scalar-relativistic PBE0 run on Ne + Te system (two neutral atoms in free space), head-on impact, CM-frame energies, lowest electronic state obtained (remark: not checked against measurements) finished: r_min at 1 eV = 2.264 angstrom, r_min at 3 eV = 1.867 angstrom, r_min at 10 eV = 1.496 angstrom, r_min at 30 eV = 1.234 angstrom, r_min at 100 eV = 0.975 angstrom, r_min at 300 eV = 0.738 angstrom
r2SCAN+rVV10 run on initially bare AlN(10-10), after replacing 1.1 N per nm² by 3 Br each, 0.93 nm² surface cell finished: highest occupied state of the slab's upper half relative to the vacuum level = -6.57 eV, E_CBM − E_vac for the slab's top half = -3.15 eV
hybrid DFT (HSE06) run on nitrided SiO2 layer on the basal faces of 4H-SiC, C atom (bonded to 1 C at 1.69 Å and 3 Si at 1.91 to 1.96 Å; bonded to the added C; 6.3 Å into the 4H-SiC from the interface at the Si face (0001) of 4H-SiC) at C on Si's site (charge 0; 5.8 Å into the 4H-SiC from the interface at the Si face (0001) of 4H-SiC) in a stack (remark: one small model of the interface) finished: net charge on C from ground-state IAO population analysis = -0.78 e
ωB97X-D3(BJ) run on gaseous Ni(CO)(PH3)⁺, doublet, cation of: carbonyl(phosphine)nickel finished: zero-point vibrational energy (ZPVE) = 0.967 eV, lowest normal-mode frequency (harmonic) = 72 cm⁻¹, highest normal-mode frequency (harmonic) = 2549 cm⁻¹
ωB97X-D3(BJ) run on gaseous IrF(CO)3⁺, doublet, cation of: tricarbonylfluoroiridium finished: Hirshfeld spin population on each CO ligand = 0.01
DFT (r2SCAN) run on InGaZnO4 (amorphous, low density, 4.75 g/cm³), O atom (bonded to 1 In, 1 Ga and 1 Zn; 3.74 Å from the defect) at an O vacancy holding one H (charge -1; as H on metal; the missing O was bonded to 1 In and 2 Ga; nearest metals Ga at 1.6 Å, Ga at 1.8 Å, In at 2.3 Å, Zn at 3.2 Å and Zn at 3.2 Å) (remark: such values missed their lab check; a learned potential made the glass; metals trap two of the electrons, and in HSE06 such forms are almost never as stable as charge +1) finished: C_Q(¹⁷O) = 4.78 MHz, asymmetry parameter of the nuclear quadrupole interaction = 0.54
ωB97M-V//ωB97X-D3(BJ) run on gas-phase dissociative ionization e⁻ + SnH2(py) → SnH2 + pyridine⁺ + 2 e⁻, py: pyridine (remark: not checked against measurements) finished: 0 K thermochemical limit for the reaction = 10.03 eV
CCSD(T)//ωB97X-D3(BJ) run on splitting of a free RuO2(OH)2 molecule into neutral RuO(OH)2 and O fragments (remark: not checked against measurements; some of this molecule's thresholds have a large triples correction; a ground state's spin is unsure) finished: ΔE_diss(0 K) = 4.39 eV
HSE06 on r2SCAN geometries run on amorphous indium gallium zinc oxide with an atomic ratio of In:Ga:Zn = 1:1:2, O atom (bonded to 2 Ga and 1 Zn; 2.77 Å from the defect) at interstitial H (charge -1; as H on metal; nearest metals Zn at 1.6 Å, Zn at 1.9 Å, Zn at 2.6 Å, Ga at 2.8 Å and Zn at 3.2 Å) (remark: such values missed their lab check; a learned potential made the glass; usually not the lowest form at this charge) finished: C_Q(¹⁷O) = -4.55 MHz
optB88-vdW//rev-vdW-DF2 run on scission of SiHI2* into SiHI* and I* on the (100) face of the δ phase of Ni2Si terminated by Ni (axes b < a < c) (remark: not checked against measurements) finished: energy of reaction with all species adsorbed separately = -0.50 eV
r2SCAN on r2SCAN+rVV10 geometries run on clean RuAl(110) slab, surface Ru atom (bonded to H, 6 Al and 4 Ru, and to C of the adsorbate; 0.1 Å above the adsorbate-free surface's top heavy atom; one of 2 alike) beside intact adsorbed Sn(NMe2)4, adsorbed at an areal density of 1.00/nm² (remark: partly dissociated, with a bond stretched by over 18%; at best metastable, as a reacted form is lower) finished: Bader charge on Ru in the ground state = -1.61 e, Q_Bader of Ru (final state, incl. core-hole charge) = -1.47 e
LC-ωPBE-D3(BJ)/SMD//B3LYP-D4 with no outer waters run on the aqueous conversion of [Cu(C4H4O6)(H2O)3] (octahedral, doublet, ligand bound by 1 alcohol OH and 2 carboxyl O, protonated at alcohol O and coordinated alcohol O) to [Cu(C4H4O6)(H2O)4] (square pyramidal, doublet, ligand bound by 1 carboxyl O, protonated at alcohol O ×2), balanced by liquid water; ligand, in any protonation state: L-tartrate (remark: not checked against measurements) finished: change in standard Gibbs free energy at 25 °C = 21.3 kJ mol⁻¹